When C11H15N3O3S [P-1] is calculated with r2SCAN+rVV10, the effective electron mass at 20° to the [1−10] direction is 2.3 m₀, the effective electron mass at 28° to the [110] direction is 4.4 m₀ and the electron effective mass at 19° from c* is 11 m₀.
When Rb3ZnBr5 [Pnma, orthorhombic] is calculated with r2SCAN+rVV10, the me* along b is 0.35 m₀, the electron effective mass me* along the c direction is 0.40 m₀ and the electron effective mass me* along the a direction is 0.41 m₀.
We ran r2SCAN on KLiGa2H8 [R-3, rhombohedral] and found that its in-plane electron effective mass m*ab is 0.55 m₀ and its electron effective mass me* along the c direction is 1.2 m₀.
When FrCrV2O7 [P2/c, monoclinic] is calculated with r2SCAN+U, the me* along b is 4.2 m₀ and the electron effective mass me* along the c direction is 6.3 m₀.